Task: estimate the r²SCAN+rVV10//rev-vdW-DF2 result for the reaction Ir(C2H4)2(acac)* → Ir(C2H4)(acac)* + C2H4* on Ir(211) precovered with 5.5 H per nm² (1.82 nm² cell, acac: acetylacetonate) (remark: the same calculation in rev-vdW-DF2 missed its lab check on clean surfaces' barriers; DFT didn't follow the whole path; the clean surface's value is doubtful).
Answer: coverage-induced shift of the transition-state energy from its clean-surface value, both relative to the gas phase 1.12 eV

Q: What does RPBE//rev-vdW-DF2 give for the reaction Ru(cymene)(chd)* → Ru(chd)* + cymene* on Ru(0001) precovered with 5.0 H per nm² (1.59 nm² cell, chd: 1,3-cyclohexadiene, cymene: p-cymene) (remark: the search may have missed a lower arrangement of the layer; the clean surface's value is doubtful; DFT didn't follow the whole path)?
A: The coverage-induced shift of the transition-state energy from its clean-surface value, both relative to the gas phase is 0.09 eV.

Q: What does RPBE//rev-vdW-DF2 give for the reaction Rh(acac)(cod)* → Rh(CH3C(O)CHC(CH2)O)(cod)* + H* on Rh(111) precovered with 23.5 B per nm² (1.57 nm² cell, acac: acetylacetonate, cod: 1,5-cyclooctadiene) (remark: the layer has a lower arrangement that the search missed; the surface itself rearranges; the search may have missed a lower arrangement of the layer; it binds differently on the clean surface)?
A: The coverage-induced shift of the transition-state energy from its clean-surface value, both relative to the gas phase is 0.11 eV.

Q: What does r²SCAN+rVV10//rev-vdW-DF2 give for the reaction Mo((CH3)3CN)2(N(CH3)2)2* → Mo((CH3)3CN)(N(CH3)2)2* + (CH3)3CN* on Mo(110) precovered with 9.1 CO per nm² (1.75 nm² surface supercell) (remark: the same calculation in rev-vdW-DF2 missed its lab check on clean surfaces' barriers; the barrier may be far too high, as the path may not begin at the reactant's lowest pose; the layer rearranges into a higher form than its reference, and a lower one may exist; only an estimate, as no saddle converged; it binds differently on the clean surface)?
A: The coverage-induced shift of the transition-state energy from its clean-surface value, both relative to the gas phase is 6.27 eV.

Q: What does optB88-vdW//rev-vdW-DF2 give for the reaction Ni(dmap)2* → Ni(dmap)* + dmap* on Al/Ni-terminated NiAl(110) precovered with 7.3 CH3 per nm² (1.64 nm² cell, dmap: 1-dimethylamino-2-propoxide) (remark: the same calculation in rev-vdW-DF2 missed its lab check on clean surfaces' barriers; the clean surface was searched harder than the layer; only an estimate, as no saddle converged; it binds differently on the clean surface; DFT didn't follow the whole path; the clean surface's value is doubtful)?
A: The coverage-induced shift of the transition-state energy from its clean-surface value, both relative to the gas phase is 2.53 eV.

Q: What does rev-vdW-DF2 give for the reaction Ni(dmap)2* → Ni(dmap)* + dmap* on Ni/Si-terminated NiSi(111) precovered with 7.8 Ni per nm² (1.54 nm² cell, dmap: 1-dimethylamino-2-propoxide) (remark: this method missed its lab check on clean surfaces' barriers; the barrier may be too high, as the path starts above the reactants' lowest state; the clean surface was searched harder than the layer; DFT didn't follow the whole path; it binds differently on the clean surface)?
A: The coverage-induced shift of the transition-state energy from its clean-surface value, both relative to the gas phase is 1.56 eV.

Q: What does r²SCAN+rVV10//rev-vdW-DF2 give for the reaction Sc(Me-amd)3* → Sc(Me-amd)2* + Me-amd* on Al/Sc-terminated Al3Sc(111) precovered with 2.0 Me-amd per nm² (2.03 nm² cell, Me-amd: N,N'-dimethylacetamidinate) (remark: the same calculation in rev-vdW-DF2 missed its lab check on clean surfaces' barriers; the layer rearranges into a higher form than its reference, and a lower one may exist; it binds differently on the clean surface)?
A: The coverage-induced shift of the transition-state energy from its clean-surface value, both relative to the gas phase is 2.83 eV.

Q: What does RPBE//rev-vdW-DF2 give for the reaction SiH2Cl2* → SiHCl2* + H* on Si-terminated CoSi2(111) precovered with 5.4 Co per nm² (1.12 nm² cell) (remark: it binds differently on the clean surface; the clean surface's value is doubtful)?
A: The coverage-induced shift of the transition-state energy from its clean-surface value, both relative to the gas phase is -1.94 eV.

Q: What does RPBE//rev-vdW-DF2 give for the reaction Ta(CH3)3Cl2* → Ta(CH2)(CH3)2Cl2* + H* on Al-terminated Al3Ta(110) precovered with 3.6 CH3CH(CH2)CH3 per nm² (1.4 nm² cell) (remark: the layer rearranges into a higher form than its reference, and a lower one may exist; it binds differently on the clean surface)?
A: The coverage-induced shift of the transition-state energy from its clean-surface value, both relative to the gas phase is 2.30 eV.

Q: What does r²SCAN+rVV10//rev-vdW-DF2 give for the reaction Ru(chd)(CO)3* → Ru(chd)(CO)2* + CO* on Al-terminated RuAl(100) precovered with 1.2 chd per nm² (1.61 nm² cell, chd: 1,3-cyclohexadiene) (remark: the same calculation in rev-vdW-DF2 missed its lab check on clean surfaces' barriers; the saddle has no imaginary mode on a rigid slab; DFT didn't follow the whole path; it binds differently on the clean surface)?
A: The coverage-induced shift of the transition-state energy from its clean-surface value, both relative to the gas phase is 0.45 eV.

Q: What does rev-vdW-DF2 give for the reaction SiH3Cl* → SiH2Cl* + H* on Si-terminated tetragonal MoSi2(112) precovered with 1.8 C6H6 per nm² (1.65 nm² cell) (remark: this method missed its lab check on clean surfaces' barriers; DFT didn't follow the whole path; the clean surface's cell may differ in width)?
A: The coverage-induced shift of the transition-state energy from its clean-surface value, both relative to the gas phase is -0.07 eV.

Q: What does optB88-vdW//rev-vdW-DF2 give for the reaction SiH3CH3* → CH3* + SiH3* on Ni-terminated δ-Ni2Si(100) (axes b < a < c) precovered with 5.7 CO per nm² (1.05 nm² surface supercell) (remark: the same calculation in rev-vdW-DF2 missed its lab check on clean surfaces' barriers; the layer rearranges into a higher form than its reference, and a lower one may exist; only an estimate, as no saddle converged; the clean surface's value is doubtful)?
A: The coverage-induced shift of the transition-state energy from its clean-surface value, both relative to the gas phase is 1.24 eV.

Q: What does optB88-vdW//rev-vdW-DF2 give for the reaction MoF5* → MoF4* + F* on Si-terminated Mo3Si(110) precovered with 7.4 Cl per nm² (1.35 nm² cell) (remark: the same calculation in rev-vdW-DF2 missed its lab check on clean surfaces' barriers; the saddle has no imaginary mode on a rigid slab; the layer rearranges into a higher form than its reference, and a lower one may exist)?
A: The coverage-induced shift of the transition-state energy from its clean-surface value, both relative to the gas phase is 2.11 eV.

Q: What does r²SCAN+rVV10//rev-vdW-DF2 give for the reaction WOF4* → WF4* + O* on Si-terminated tetragonal WSi2(112) precovered with 7.2 H per nm² (1.24 nm² cell) (remark: the same calculation in rev-vdW-DF2 missed its lab check on clean surfaces' barriers; DFT didn't follow the whole path; it binds differently on the clean surface; the clean surface's value is doubtful)?
A: The coverage-induced shift of the transition-state energy from its clean-surface value, both relative to the gas phase is -0.24 eV.